We ran v2-sregTM on Au₂CdSiSe₂STe (Cm) and found that its hole conductivity effective mass (directional harmonic mean) is 0.439 m₀.
When Ba₂STe (R-3m) is calculated with GGA-PBEsol (remark: without LO-TO splitting), the highest optical phonon frequency at Γ is 170 1/cm.
When Sb₂O₂Te (I4/mmm) is calculated with GGA-PBEsol, the heat of formation is -0.83 eV/atom.
We ran HSE06 on Ca₈N₂Bi₂TeSe (Amm2) and found that its average volume per atom is 26.0 A^3/atom.
When InGaAl2N4 (R-3m) (+2% biaxial strain in the (0001) plane) is calculated with r²SCAN, the out-of-plane strain normal to (0001) is -0.610 %.
When Al₂NP (Pmc2₁) (-3% [010] uniaxial strain) is calculated with GGA-PBEsol, the average volume per atom is 14.5 A^3/atom.
When HRhO₂ (Pmn2₁) is calculated with r²SCAN (remark: doubtful: it includes the strain energy of another functional's geometry), the heat of formation is -0.92 eV/atom.
We ran LDA on Ga₄AlBN₆ (R3) and found that its heat of formation is -0.97 eV/atom.
When GaAl₄Sb₅ (I-4m2) is calculated with TASK, the hole conductivity effective mass (directional harmonic mean) is 0.200 m₀.
We ran GGA-PBEsol on Cs₂HgClBr₃ (Immm) (+0.5% biaxial strain parallel to (100)) and found that its average volume per atom is 37.5 A^3/atom.
We ran HSE06 on WV₂C₂ (R-3m) (cell parameters taken from TiV₂C₂) and found that its lowest Γ-point phonon frequency excluding acoustic modes (imaginary reported as negative) is 160.2 1/cm.
We ran r²SCAN on TaNi (P4/mmm) (cell parameters taken from TaPt) (remark: without LO-TO splitting) and found that its highest optical phonon frequency at Γ is 145 1/cm.
We ran r²SCAN+rVV10 on Ni₂AlSi₂ (P-3m1) and found that its heat of formation is -0.43 eV/atom.
When Mg₃Y (Pm-3m) is calculated with r²SCAN+rVV10, the calculated E_gap is 0.00 eV.
We ran HISS+SOC on stannite-type Cu₂ZnSiTe₄ (+2.4% biaxial strain parallel to (100), zero out-of-plane strain) and found that its calculated E_gap is 1.14 eV. As measured, unstrained Cu2ZnSiTe4 (stannite, I-42m) has a band gap of 1.47 eV (300 K, direct).
We ran r²SCAN on K₂SiCl₆ (Fm-3m) and found that its average volume per atom is 24.9 A^3/atom.
When ZrPtSi (Pnma) is calculated with GGA-PBEsol, the Voigt–Reuss–Hill shear modulus is 110.6 GPa, the polycrystalline Young's modulus (Hill) is 280.1 GPa, the polycrystalline Poisson's ratio ν (Hill average) is 0.267, the speed of sound (longitudinal, polycrystalline) is 5.665 km/s, the polycrystalline shear wave velocity is 3.195 km/s and the elastic Debye temperature θ_D is 419.4 K.
We ran GGA-PBEsol on NbW2MoB4 (Amm2) and found that its lowest Γ-point phonon frequency excluding acoustic modes (imaginary reported as negative) is 154.0 1/cm, its electron-phonon coupling parameter is 0.417 and its electron mean free path λ (300 K) is 8.095 nm.
When FeCd₂Ag (P4/mmm) (+2% biaxial strain parallel to (001)) is calculated with PBEsol+SOC, the near-Fermi-level density of states (DOS, window half-width ≈ 0.2 eV) is 0.584 states/eV per atom, the maximum site-projected spin moment is 2.600 Bohr magnetons and the largest magnitude of the atomic orbital moment μ_L is 0.091 Bohr magnetons.
When BeCdGeS2O2 (C2) is calculated with r²SCAN, the calculated E_gap is 1.82 eV.
When Cs₂NiF₅ (P4/mmm) (-2.4% [001] uniaxial strain) is calculated with PBEsol+U, the maximum site-projected spin moment is 2.197 Bohr magnetons.
When D019 WCo₃ (P6₃/mmc) (+3% biaxial strain parallel to (10-10), zero out-of-plane strain) is calculated with CHGNet 0.3.0 (machine-learned potential) (remark: without LO-TO splitting), the highest optical phonon frequency at Γ is 189 1/cm.
When Lu₂CuAl₃ (P3m1) is calculated with HSEsol, the calculated E_gap is 0.00 eV.
We ran MACE-MPA-0 (machine-learned potential) on Ga₂In₂AsSb₃ (R3m) and found that its single-crystal elastic constant C44 is 17.98 GPa, its polycrystalline Poisson's ratio ν (Hill average) is 0.302, its H_V (empirical estimate) is 3.099 GPa, its speed of sound (longitudinal, polycrystalline) is 3.686 km/s, its polycrystalline shear wave velocity is 1.964 km/s and its elastic Debye temperature θ_D is 206.7 K.
When Sc₂CuO₄ (P4/ncc) is calculated with HSE06 (remark: not the ground state), the calculated E_gap is 2.69 eV.
We ran r²SCAN on Ni2AuCd (P4/mmm) and found that its lattice parameter a is 4.064 angstrom, its lattice constant c is 3.442 angstrom, its crystallographic density D_x is 12.46 g/cm³, its average nearest-neighbor distance is 2.663 angstrom, its min. Ni–1NN distance is 2.663 angstrom and its longest Ni–neighbour distance in the first coordination sphere is 2.874 angstrom.
We ran PET-OMat-S (machine-learned potential) on ZnNbCu4 (F-43m) and found that its heat of formation is 0.10 eV/atom.
We ran GGA-PBEsol on CuBiO₄ (I-4) (remark: doubtful: the gap is so narrow that the bands may be inverted) and found that its effective mass of electrons is 0.55 m₀.
When LiGaSe₂ (P-4m2) is calculated with GGA-PBEsol, the Voigt–Reuss–Hill shear modulus is 17.00 GPa, the polycrystalline Young's modulus (Hill) is 44.87 GPa, the single-crystal elastic constant C11 is 90.51 GPa, the single-crystal elastic constant C12 is 13.10 GPa and the single-crystal elastic constant C13 is 28.57 GPa.
We ran AM05 on MoCr2Al (Fm-3m) (remark: without LO-TO splitting) and found that its highest optical phonon frequency at Γ is 360 1/cm.
We ran HSE06 on SrCaBi2O6 (R3) (-2.25% biaxial strain in the (10-10) plane) and found that its calculated E_gap is 3.50 eV.
We ran r²SCAN on Cs₂BaCa₂Se₄ (C2/m) and found that its mean interatomic distance between calcium and its 4 nearest neighbouring atoms is 2.836 angstrom.